Simulation summary

[DD-PBE0] interstitial hydrogen in amorphous indium gallium tin oxide (In:Ga:Sn = 4:1:1), site mean (remark: a learned potential made the glass; not checked against measurements): thermodynamic transition level (+1/-1) below EC (only the hydride considered at q = -1) = -1.06 eV
[HSE] PZO [Pbam], Pb-site Ca, Wyckoff letter h, multiplicity 4, 8-fold coordinated by O, mean bond length 2.73 Å (remark: a charge may not be stable; the host's gap is unsure; the carriers may be the host's own): trap depth Ec − Et (0/2-) = 0.18 eV